KNa3Br4 in Cmmm
functional: r2SCAN+rVV10
mean Bader basin volume (K): 20.0 Å³
mean Bader basin volume (Na): 9.9 Å³
mean Bader basin volume (Br): 43.6 Å³

Sr2Ni4ZnAs3 in P-4m2
functional: r2SCAN
mean Bader basin volume (Sr): 16.9 Å³
mean Bader basin volume (Ni): 14.4 Å³
mean Bader basin volume (Zn): 14.8 Å³
mean Bader basin volume (As): 21.1 Å³